First-principles data

bixbyite In2O3 in Ia-3, Al on In's site next to Mo on In's site, charge +1, spin 1, on the In site with 6 O at a mean 2.18 Å and the In site with 6 O at a mean 2.19 Å, about C1 symmetry, nucleus: In with 6 O at 2.13 to 2.28 Å, 3.31 Å from the atom with the most spin by DD-PBE0 on HSE06 geometries (remark: the isotropic part lacks core polarization) → isotropic part of the ¹¹⁵In hyperfine interaction 89.0 MHz, b(¹¹⁵In) (A∥ = a + 2b) 1.13 MHz
In1 P1, substitutional sodium impurity at the indium site, charge -1, spin 1/2, about C3v symmetry, nucleus: In with 4 P at 2.55 to 2.56 Å, 4.52 Å from the atom with the most spin, mean of 3 alike by PBEsol on HSE06 geometries (remark: the isotropic part lacks core polarization) → isotropic part of the ¹¹⁵In hyperfine interaction -15.3 MHz, b(¹¹⁵In) (A∥ = a + 2b) -0.41 MHz